| formula | case | method | Wiberg bond order of the Ir–hydroxide bond |
|---|---|---|---|
| [Ir(OH)6]3- (solvent: water) | singlet with an octahedral ligand arrangement | ωB97M-V/SMD//B3LYP-D4 with no outer waters | 0.41 |